DFT results

Task: estimate the ωB97X-D3(BJ) result for the gas-phase reaction Ga(CH₃O)(CH₃)₂ + CH₃OH → Ga(CH₃O)₂(CH₃) + CH₄.
Answer: distance between the Ga and C atoms of the reacting bond in the first reactant 1.95 Å, Mayer bond order of the reacting Ga-C bond in the first reactant 1.07, first reactant's Hirshfeld charge on gallium 0.56 e, second reactant's reacting H–O bond length 0.96 Å and MBO of the reacting H–O bond in reactant 2 0.98

Q: What does ωB97X-D3(BJ) give for the transition state of the gas-phase protolysis Ga(C2H5)(CH3O)2 + CH3OH → Ga(CH3O)3 + C2H6 (singlet path)?
A: The length of the breaking Ga–C bond is 2.18 Å, the Mayer bond order of the scissile gallium–carbon bond is 0.59, the length of the breaking H–O bond is 1.25 Å, the Mayer bond order of the scissile hydrogen–oxygen bond is 0.41, the Ga-O distance (forming bond) is 1.95 Å and the Mayer bond order of the developing gallium–oxygen bond is 0.60.

Task: estimate the ωB97X-D3(BJ) result for the transition state for conversion of Ga(C₂H₅)₃ and PH₃ into Ga(C₂H₅)₂(PH₂) and C₂H₆ by homogeneous vapor-phase protonolysis (singlet path).
Answer: length of the breaking Ga–C bond 2.17 Å, Mayer bond order of the scissile gallium–carbon bond 0.60, length of the breaking H–P bond 1.76 Å, Mayer bond order of the scissile hydrogen–phosphorus bond 0.45, Ga-P distance (forming bond) 2.54 Å and Mayer bond order of the developing gallium–phosphorus bond 0.48

Q: What does ωB97X-D3(BJ) give for the reactant complex of the gas-phase ligand exchange Ni(CH2CHCH2)Cp + Ga(CH3)3 → Ni(CH3)Cp + Ga(CH2CHCH2)(CH3)2 (singlet)?
A: The distance between the Ga and C atoms that become bonded in the reaction is 3.53 Å and the Ga-C Mayer bond order (bond formed by the reaction) is 0.00.